DFT results

Task: estimate the HSE06 result for the (010) surface of CdZnO2 (Cmc21) (6.3 Å film).
Answer: ionisation energy 6.15 eV

Q: What does HSE06 give for the (0 1 0) surface plane of Pb₃SnSe₂Te₂ (Cm) (t_film = 6.6 Å)?
A: The ionisation energy is 4.70 eV.

Task: estimate the r²SCAN result for the (100) surface of Cu2GeS2Te (Imm2) (7.8 Å film).
Answer: ionisation energy 5.11 eV

Task: estimate the HSE06+D3 result for a 2D sheet of TaOI₂ (C2/m) (2-layer).
Answer: ionisation energy 5.60 eV